{"formula": "4H-SiC(0001) with bilayer-height steps and H termination away from the reaction site", "case": "reaction SiH2(g) → SiH2* (addition to dangling bonds; the Si atom bridges the two sites) at two neighbouring atoms of a step's edge (bare C and bare C), cell cross-section 2.62 nm² parallel to the surface", "xc": "r2SCAN+rVV10", "TS bond distance Si-C, shorter of the two bonds formed in the reaction [Å]": 1.87, "TS bond distance Si-C, longer of the two bonds formed in the reaction [Å]": 2.68, "lower bound on the TS imaginary frequency [1/cm]": 111}
{"formula": "clean Mo(110)", "case": "reaction C5H13O2Si* → C3H7* + C2H6O2Si* at a full inhibitor layer of trimethoxy(propyl)silane (bound by Si(nPr)(OMe)3 → SiC5H13O2* + CH2O* + ½ H2; 2.0 per nm²), cell footprint 1.54 nm²", "xc": "r2SCAN+rVV10", "dTS(Si–C) of the bond cleaved in the reaction [Å]": 2.31, "lower limit of the transition-state imaginary frequency [1/cm]": 261, "ΔE_ZPE‡ [eV]": -0.07}
{"formula": "clean W(110)", "case": "reaction SiMe3* → SiMe2* + Me* (further dissociation; following SiMe3(NMe2) → SiMe3* + NMe2*; the grafted Si is bonded to three W of the surface), cell cross-section 1.13 nm² parallel to the surface", "xc": "r2SCAN+rVV10", "d(Si–C) at the TS (bond cleaved) [Å]": 2.35, "lower bound on the TS imaginary frequency [1/cm]": 219}